SCAN+rVV10 run on Cu2CdGeSe2S2 (Fmm2) (remark: doubtful: it includes the strain energy of another functional's geometry) finished: energy of mixing from Cu2CdGeSe4 and Cu2CdGeS4 in the I-42m structure = 6.964 meV/atom